Q: What does r²SCAN give for Al8N5P3 (#156)?
A: The density of states within about 0.4 eV of the Fermi level is 0.040 states/eV per atom.

Q: What does WC give for Nb3MoO8 (#65)?
A: The density of states within about 0.4 eV of the Fermi level is 0.426 states/eV per atom, the spin polarisation near the Fermi level is -7.77 % and the largest spin moment on one atom is 1.503 μB.

Q: What does DFT-LDA give for Ti3Ta2NbC6 (#156)?
A: The density of states within about 0.4 eV of the Fermi level is 0.293 states/eV per atom.

Q: What does GGA-PBEsol give for δ-MoN (#186) (starting from the P63mc structure)?
A: The density of states within about 0.4 eV of the Fermi level is 0.404 states/eV per atom.

Task: estimate the GGA-PBEsol result for CeNi5 (#191) (at 12 GPa, starting from the P6/mmm structure).
Answer: density of states within about 0.4 eV of the Fermi level 1.171 states/eV per atom and spin polarisation near the Fermi level -13.93 %

Q: What does GGA-PBE give for WIr3O8 (R-3)?
A: The density of states within about 0.4 eV of the Fermi level is 0.318 states/eV per atom.

Task: estimate the optB88-vdW result for Cu6SbAsSe8 (Amm2) (+1.5% biaxial strain in the (001) plane, other dimensions held).
Answer: density of states within about 0.4 eV of the Fermi level 0.530 states/eV per atom, energy relative to the unstrained cell 4.172 meV/atom and mean in-plane stress, positive in tension 1.724 GPa

Q: What does DFT-LDA give for Ni2AuSn (#131)?
A: The density of states within about 0.4 eV of the Fermi level is 0.629 states/eV per atom.

Task: estimate the GGA-PBEsol result for Hf3NbO8 (#221) (remark: doubtful).
Answer: density of states within about 0.4 eV of the Fermi level 0.326 states/eV per atom

Task: estimate the GGA-PBEsol result for Sn3SiGe2N6 (#12).
Answer: density of states within about 0.4 eV of the Fermi level 0.120 states/eV per atom

Task: estimate the PBE+D3(BJ) result for CuInI4 (#164) (+2.4% biaxial strain parallel to (0001)).
Answer: density of states within about 0.4 eV of the Fermi level 0.827 states/eV per atom, energy relative to the unstrained cell 4.765 meV/atom and mean in-plane stress, positive in tension 1.008 GPa

Q: What does r²SCAN give for Sn2Si4CGe5 (#8) (under an applied pressure of 4 GPa)?
A: The density of states within about 0.4 eV of the Fermi level is 0.099 states/eV per atom.

Q: What does vdW-DF2 give for Al4HfZrC5 (#160) (-2.4% biaxial strain parallel to (0001))?
A: The density of states within about 0.4 eV of the Fermi level is 0.149 states/eV per atom.

Q: What does AM05 give for Zr6NbN7 (#166) ((0001)-plane biaxial strain: -1.5%, cell clamped out of plane)?
A: The density of states within about 0.4 eV of the Fermi level is 0.315 states/eV per atom.

Task: estimate the GGA-PBEsol result for ZrNi7Si8 (#65).
Answer: density of states within about 0.4 eV of the Fermi level 0.438 states/eV per atom

Q: What does r²SCAN give for Ti2W2AlC3 (#156) (+0.5% biaxial strain parallel to (0001))?
A: The density of states within about 0.4 eV of the Fermi level is 0.281 states/eV per atom, the energy relative to the unstrained cell is 0.902 meV/atom and the mean in-plane stress, positive in tension is 2.479 GPa.